PBEsol on HSE06 geometries run on diamond cubic Si in Fd-3m, Mn on Si's site, charge -1, spin 2, about Cs symmetry, nucleus: Si with 3 Si at 2.32 to 2.36 Å and 1 Mn at 2.43 Å, 2.43 Å from the atom with the most spin, mean of 2 alike (remark: may be spin-contaminated; the isotropic part lacks core polarization) finished: isotropic ²⁹Si hyperfine coupling a = 20.1 MHz, axial ²⁹Si hyperfine coupling b (A∥ = a + 2b) = 0.55 MHz